Computed values

C54 titanium disilicide, (001) facet, t$_{film}$ = 10.7 Å by DFT (PBE) → mean distance to the nearest neighbour 2.525 Å, distance between the film's outermost nuclei 8.577 Å, shortest distance between two atoms 2.497 Å
ordered HfSe$_{1.5}$S$_{0.5}$ (P$\bar{3}$m1) by MACE-MPA-0+D3(BJ) (machine-learned potential) → shear modulus (Hill average) 28.67 GPa, Young's modulus (Hill average) 68.80 GPa, elastic constant C11 124.2 GPa, elastic constant C12 18.70 GPa, elastic constant C13 10.58 GPa, elastic constant C33 49.75 GPa
Heusler LiPd2Ge (Fm-3m), (110) surface, 4.2 Å film by DFT-LDA → work function 4.3 eV
2H-tantalum disulphide, two-dimensional structure, 1L nanosheet by MACE-MPA-0 (machine-learned potential) (remark: doubtful: it includes the strain energy of another functional's geometry) → formation energy -1.1 eV per atom